Simulation summary

PBE run on tetragonal Ni₂AlSb in P4mm, no. 99, +3% equibiaxial strain in (100) finished: density of states within about 0.2 eV of the Fermi energy = 0.390 states/eV per atom, avg. Fermi velocity vF = 4.987 10⁵ m/s, mean in-plane normal stress in the tension-positive convention = 2.014 GPa